crystal & system & method & remark & result \\
\hline
amorphous gallium-zinc oxide (1:2 Ga:Zn) & O atom (bonded to 1 Ga and 3 Zn; 3.58 Å from the defect) at an O vacancy (charge +2; the missing O was bonded to 4 Zn; nearest metals Zn at 2.2 Å, Zn at 2.6 Å, Zn at 2.8 Å, Ga at 3.1 Å and Zn at 3.3 Å) & HSE06 on r2SCAN geometries & such values missed their lab check; a learned potential made the glass; includes a lasting rearrangement of the glass & quadrupole coupling C_Q of ¹⁷O 2.19 MHz \\
amorphous Ga2O3 & O atom (bonded to 3 Ga; 2.64 Å from the defect) at an O vacancy holding two H (charge 0; as two H on metals; the missing O was bonded to 3 Ga; nearest metals Ga at 1.7 Å, Ga at 2.1 Å, Ga at 2.9 Å, Ga at 3.2 Å and Ga at 3.5 Å) & LAK on r2SCAN geometries & such values missed their lab check; a learned potential made the glass & quadrupole coupling C_Q of ¹⁷O 5.69 MHz \\
amorphous indium-gallium oxide (1:5 In:Ga) & O atom (bonded to 2 Ga; 3.19 Å from the defect) at interstitial H (charge -1; as a hydroxyl; nearest metals Ga at 2.3 Å, Ga at 2.5 Å, Ga at 2.6 Å, Ga at 2.7 Å and Ga at 2.7 Å) & HSE06 on r2SCAN geometries & such values missed their lab check; a learned potential made the glass; metals trap two of the electrons, and in HSE06 such forms are almost never as stable as charge +1; includes a lasting rearrangement of the glass & quadrupole coupling C_Q of ¹⁷O 5.93 MHz \\
InGaZnO₄ (amorphous, quench rate = 3 K/ps) & O atom (bonded to 1 In, 1 Ga and 1 Zn; 2.83 Å from the defect) at an O vacancy with one H 2.2 Å away (charge -1; as H on metal; the missing O was bonded to 2 Ga and 1 Zn; the metals nearest to the vacant site are Ga at 1.6 Å, Ga at 1.6 Å, Zn at 2.1 Å, Ga at 3.2 Å and Zn at 3.4 Å) & LAK on r2SCAN geometries & such values missed their lab check; a learned potential made the glass; metals trap two of the electrons, and in HSE06 such forms are almost never as stable as charge +1 & quadrupole coupling C_Q of ¹⁷O -4.63 MHz \\
amorphous mixed oxide of indium, gallium and zinc in the atomic proportions 3:1:1 & O atom (bonded to 1 In, 1 Ga and 1 Zn; 3.21 Å from the defect) at interstitial H (charge -1; as a hydroxyl; nearest metals In at 2.3 Å, Zn at 2.3 Å, Zn at 2.6 Å, In at 2.7 Å and In at 2.8 Å) & HSE06 on r2SCAN geometries & such values missed their lab check; a learned potential made the glass; it may ionize in a larger cell; metals trap two of the electrons, and in HSE06 such forms are almost never as stable as charge +1 & quadrupole coupling C_Q of ¹⁷O 5.14 MHz \\
amorphous In-Zn oxide (In:Zn = 1:3) & O atom (bonded to 1 In and 3 Zn at 1.97 to 2.22 Å), defect-free, quenched sample 6 & DFT-r2SCAN & such values missed their lab check; a learned potential made the glass & quadrupole coupling C_Q of ¹⁷O -2.83 MHz; field-gradient asymmetry η 0.45 \\
amorphous mixed oxide of indium, gallium and zinc in the atomic proportions 3:2:1 & O atom (bonded to 4 In at 2.14 to 2.18 Å), defect-free, quenched sample 3 & HSE06 on r2SCAN geometries & such values missed their lab check; a learned potential made the glass & quadrupole coupling C_Q of ¹⁷O -2.72 MHz \\
non-crystalline In₂O₃ & O atom (bonded to 4 In at 2.20 to 2.25 Å), defect-free, quenched sample 7 & HSE06 on r2SCAN geometries & such values missed their lab check; a learned potential made the glass; the sign means little, as η is near 1 & quadrupole coupling C_Q of ¹⁷O -1.57 MHz \\
amorphous mixed oxide of indium, gallium and zinc in the atomic proportions 1:4:1 & O atom (bonded to 2 Ga and 1 Zn; 3.19 Å from the defect) at an O vacancy (charge 0; the missing O was bonded to 3 Ga; nearest metals Ga at 1.4 Å, Ga at 1.7 Å, Ga at 2.4 Å, Ga at 3.5 Å and In at 3.6 Å) & DFT-r2SCAN & such values missed their lab check; a learned potential made the glass & quadrupole coupling C_Q of ¹⁷O -5.05 MHz; field-gradient asymmetry η 0.85 \\
amorphous mixed oxide of indium, gallium and zinc in the atomic proportions 2:3:1 & O atom (neighbours Ga at 1.79 Å (which has 4 O), In at 2.11 Å (5 O), In at 2.14 Å (6 O); 3.22 Å from the defect) at an O vacancy with one H 2.5 Å away (charge -1; as H on metal; the missing O was bonded to 2 Ga and 1 Zn; the metals nearest to the vacant site are Ga at 1.4 Å, Zn at 1.6 Å, Ga at 2.9 Å, Ga at 3.4 Å and Zn at 3.4 Å) & LAK on r2SCAN geometries & such values missed their lab check; a learned potential made the glass; metals trap two of the electrons, and in HSE06 such forms are almost never as stable as charge +1 & quadrupole coupling C_Q of ¹⁷O 4.45 MHz; field-gradient asymmetry η 0.82 \\
amorphous In-Ga oxide (In:Ga = 2:1) & O atom (bonded to 4 In; 3.65 Å from the defect) at an O vacancy (charge 0; the missing O was bonded to 3 In and 1 Ga; nearest metals In at 2.0 Å, In at 2.1 Å, In at 2.1 Å, Ga at 2.3 Å and Ga at 4.0 Å) & LAK on r2SCAN geometries & such values missed their lab check; a learned potential made the glass; it may ionize in a larger cell & quadrupole coupling C_Q of ¹⁷O -1.76 MHz \\
amorphous indium-zinc oxide (1:5 In:Zn) & O atom (bonded to 4 Zn at 1.92 to 2.04 Å) (the higher in coupling of 2 such), defect-free, quenched sample 3 & HSE06 on r2SCAN geometries & such values missed their lab check; a learned potential made the glass; the sign means little, as η is near 1 & quadrupole coupling C_Q of ¹⁷O 1.15 MHz \\
amorphous gallium-zinc oxide (1:1 Ga:Zn) & O atom (bonded to 1 Ga and 3 Zn; 3.20 Å from the defect) at an O vacancy (charge +2; the missing O was bonded to 3 Ga; nearest metals Ga at 1.8 Å, Ga at 1.8 Å, Ga at 2.3 Å, Zn at 3.3 Å and Zn at 3.4 Å) & LAK on r2SCAN geometries & such values missed their lab check; a learned potential made the glass; includes a lasting rearrangement of the glass & quadrupole coupling C_Q of ¹⁷O -2.24 MHz \\
amorphous mixed oxide of indium, gallium and zinc in the atomic proportions 3:1:2 & O atom (bonded to 1 In, 1 Ga and 2 Zn; 2.88 Å from the defect) at an O vacancy holding two H (charge 0; as two H on metals; the missing O was bonded to 1 In and 2 Zn; nearest metals Zn at 2.0 Å, In at 2.0 Å, Zn at 2.3 Å, In at 3.2 Å and Ga at 3.5 Å) & LAK on r2SCAN geometries & such values missed their lab check; a learned potential made the glass & quadrupole coupling C_Q of ¹⁷O 2.14 MHz \\
amorphous indium-zinc oxide (2:1 In:Zn) & O atom (bonded to 2 In and 1 Zn at 2.02 to 2.29 Å), defect-free, quenched sample 8 & DFT-r2SCAN & such values missed their lab check; a learned potential made the glass & quadrupole coupling C_Q of ¹⁷O 4.61 MHz; field-gradient asymmetry η 0.15 \\
amorphous indium-gallium oxide (1:2 In:Ga) & O atom (bonded to 2 In and 1 Ga; 3.45 Å from the defect) at an O vacancy with one H 2.3 Å away (charge -1; as H on metal; the missing O was bonded to 1 In and 3 Ga; the metals nearest to the vacant site are Ga at 1.6 Å, Ga at 1.7 Å, Ga at 2.3 Å, In at 2.7 Å and Ga at 3.3 Å) & DFT-r2SCAN & such values missed their lab check; a learned potential made the glass; metals trap two of the electrons, and in HSE06 such forms are almost never as stable as charge +1; the sign means little, as η is near 1 & quadrupole coupling C_Q of ¹⁷O -4.21 MHz; field-gradient asymmetry η 0.97 \\
amorphous indium-zinc oxide (1:2 In:Zn) & O atom (bonded to 1 In and 3 Zn; 3.50 Å from the defect) at an O vacancy holding two H (charge +2; as one H on metal and a hydroxyl; the missing O was bonded to 1 In and 3 Zn; nearest metals Zn at 1.9 Å, Zn at 2.0 Å, In at 2.2 Å, Zn at 2.2 Å and Zn at 2.8 Å) & HSE06 on r2SCAN geometries & such values missed their lab check; a learned potential made the glass & quadrupole coupling C_Q of ¹⁷O 1.72 MHz \\
amorphous mixed oxide of indium, gallium and zinc in the atomic proportions 1:2:1 & O atom (bonded to 1 Ga and 2 Zn at 1.84 to 1.92 Å), defect-free, quenched sample 8 & HSE06 on r2SCAN geometries & such values missed their lab check; a learned potential made the glass & quadrupole coupling C_Q of ¹⁷O 4.92 MHz \\
amorphous mixed oxide of indium, gallium and zinc in the atomic proportions 10:1:1 & O atom (bonded to 1 In and 3 Zn; 3.42 Å from the defect) at interstitial H (charge -1; as a hydroxyl; nearest metals In at 2.3 Å, Zn at 2.4 Å, In at 2.5 Å, In at 2.7 Å and In at 2.9 Å) & LAK on r2SCAN geometries & such values missed their lab check; a learned potential made the glass; it may ionize in a larger cell; metals trap two of the electrons, and in HSE06 such forms are almost never as stable as charge +1; includes a lasting rearrangement of the glass & quadrupole coupling C_Q of ¹⁷O -2.01 MHz \\
amorphous In-Zn oxide (In:Zn = 5:1) & O atom (bonded to 3 In and 1 Zn at 1.97 to 2.36 Å), defect-free, quenched sample 6 & HSE06 on r2SCAN geometries & such values missed their lab check; a learned potential made the glass & quadrupole coupling C_Q of ¹⁷O 4.43 MHz \\
amorphous mixed oxide of indium, gallium and zinc in the atomic proportions 4:1:1 & O atom (bonded to 3 In; 2.63 Å from the defect) at interstitial H (charge -1; as H on metal; nearest metals In at 1.9 Å, In at 2.0 Å, In at 2.7 Å, In at 2.9 Å and In at 3.5 Å) & DFT-r2SCAN & such values missed their lab check; a learned potential made the glass; usually not the lowest form at this charge & quadrupole coupling C_Q of ¹⁷O 3.83 MHz; field-gradient asymmetry η 0.73 \\
amorphous In-Ga-Zn oxide (In:Ga:Zn = 1:3:6) & O atom (bonded to 1 In and 3 Zn; to 1 In and 2 Zn without the defect; 2.60 Å from the defect) at an O vacancy with one H 2.9 Å away (charge -1; as H on metal; the missing O was bonded to 1 Ga and 2 Zn; the metals nearest to the vacant site are Ga at 1.5 Å, Zn at 1.7 Å, Zn at 1.8 Å, Zn at 2.7 Å and Ga at 3.3 Å) & DFT-r2SCAN & such values missed their lab check; a learned potential made the glass; metals trap two of the electrons, and in HSE06 such forms are almost never as stable as charge +1 & quadrupole coupling C_Q of ¹⁷O 2.30 MHz; field-gradient asymmetry η 0.53 \\
amorphous gallium-zinc oxide (5:1 Ga:Zn) & O atom (bonded to 3 Ga; 2.86 Å from the defect) at an O vacancy holding two H (charge 0; as two H on metals; the missing O was bonded to 3 Ga; nearest metals Ga at 1.8 Å, Ga at 2.1 Å, Ga at 2.2 Å, Ga at 3.1 Å and Zn at 3.4 Å) & HSE06 on r2SCAN geometries & such values missed their lab check; a learned potential made the glass & quadrupole coupling C_Q of ¹⁷O 5.40 MHz \\
amorphous gallium-zinc oxide (2:1 Ga:Zn) & O atom (bonded to 3 Ga and 1 Zn at 1.84 to 2.50 Å), defect-free, quenched sample 5 & HSE06 on r2SCAN geometries & such values missed their lab check; a learned potential made the glass & quadrupole coupling C_Q of ¹⁷O 5.06 MHz \\
amorphous In-Ga-Zn oxide (In:Ga:Zn = 5:1:3) & O atom (bonded to 2 In and 2 Zn; 2.97 Å from the defect) at an O vacancy (charge +2; the missing O was bonded to 1 In, 1 Ga and 1 Zn; nearest metals Ga at 1.8 Å, Zn at 2.1 Å, In at 2.4 Å, Zn at 3.3 Å and In at 3.4 Å) & DFT-r2SCAN & such values missed their lab check; a learned potential made the glass & quadrupole coupling C_Q of ¹⁷O 3.71 MHz; field-gradient asymmetry η 0.73 \\
amorphous In-Ga-Zn oxide (In:Ga:Zn = 1:3:2) & O atom (bonded to 1 In and 2 Ga; 3.63 Å from the defect) at an O vacancy (charge +2; the missing O was bonded to 1 In, 2 Ga and 1 Zn; nearest metals In at 2.0 Å, Ga at 2.3 Å, Zn at 2.4 Å, Ga at 2.4 Å and In at 2.7 Å) & HSE06 on r2SCAN geometries & such values missed their lab check; a learned potential made the glass; includes a lasting rearrangement of the glass & quadrupole coupling C_Q of ¹⁷O 4.28 MHz \\
amorphous Ga-Zn oxide (Ga:Zn = 1:5) & O atom (bonded to 1 Ga and 3 Zn; to 1 Ga and 2 Zn without the defect; 2.94 Å from the defect) at an O vacancy holding two H (charge 0; as two H on metals; the missing O was bonded to 1 Ga and 3 Zn; nearest metals Ga at 1.8 Å, Zn at 2.0 Å, Zn at 2.7 Å, Zn at 2.8 Å and Zn at 3.1 Å) & LAK on r2SCAN geometries & such values missed their lab check; a learned potential made the glass; the sign means little, as η is near 1 & quadrupole coupling C_Q of ¹⁷O 2.17 MHz \\
amorphous mixed oxide of indium, gallium and zinc in the atomic proportions 2:1:2 & O atom (of a hydroxyl; neighbours In at 2.16 Å (which has 5 O), In at 2.22 Å (5 O), Zn at 2.33 Å (5 O); H at 0.981 Å; 0.98 Å from the defect) at two interstitial H from a split H2 (charge 0; as one H on metal and a hydroxyl; the metals nearest to either H are Zn at 1.6 Å, In at 2.7 Å, In at 2.8 Å, Zn at 2.8 Å and In at 3.1 Å) & DFT-r2SCAN & such values missed their lab check; a learned potential made the glass & quadrupole coupling C_Q of ¹⁷O -5.45 MHz; field-gradient asymmetry η 0.54 \\
amorphous indium-gallium oxide (3:1 In:Ga) & O atom (bonded to 3 In and 1 Ga at 1.94 to 2.38 Å), defect-free, quenched sample 5 & DFT-r2SCAN & such values missed their lab check; a learned potential made the glass & quadrupole coupling C_Q of ¹⁷O -1.98 MHz; field-gradient asymmetry η 0.21 \\
amorphous mixed oxide of indium, gallium and zinc in the atomic proportions 1:1:4 & O atom (bonded to 1 In, 1 Ga and 2 Zn; to 1 Ga and 2 Zn without the defect; 3.33 Å from the defect) at interstitial H (charge -1; as a hydroxyl; nearest metals Zn at 2.4 Å, Ga at 2.6 Å, Zn at 2.6 Å, Ga at 2.7 Å and Zn at 2.8 Å) & LAK on r2SCAN geometries & such values missed their lab check; a learned potential made the glass; the structure isn't a minimum in HSE06; it may ionize in a larger cell; metals trap two of the electrons, and in HSE06 such forms are almost never as stable as charge +1; includes a lasting rearrangement of the glass & quadrupole coupling C_Q of ¹⁷O -2.74 MHz \\
amorphous mixed oxide of indium, gallium and zinc in the atomic proportions 2:1:3 & O atom (bonded to 2 In and 2 Zn; 3.54 Å from the defect) at interstitial H (charge +1; as a hydroxyl; nearest metals In at 2.4 Å, Zn at 2.4 Å, Zn at 2.5 Å, Zn at 2.6 Å and Zn at 2.7 Å) & HSE06 on r2SCAN geometries & such values missed their lab check; a learned potential made the glass & quadrupole coupling C_Q of ¹⁷O -2.53 MHz \\
amorphous mixed oxide of indium, gallium and zinc in the atomic proportions 5:1:6 & O atom (bonded to 1 In and 2 Zn; 2.84 Å from the defect) at an O vacancy with one H 2.7 Å away (charge -1; as H on metal; the missing O was bonded to 1 In and 3 Zn; the metals nearest to the vacant site are Zn at 1.6 Å, Zn at 1.8 Å, In at 2.0 Å, Zn at 2.2 Å and Zn at 3.1 Å) & DFT-r2SCAN & such values missed their lab check; a learned potential made the glass; it may ionize in a larger cell; metals trap two of the electrons, and in HSE06 such forms are almost never as stable as charge +1 & quadrupole coupling C_Q of ¹⁷O -3.37 MHz; field-gradient asymmetry η 0.83 \\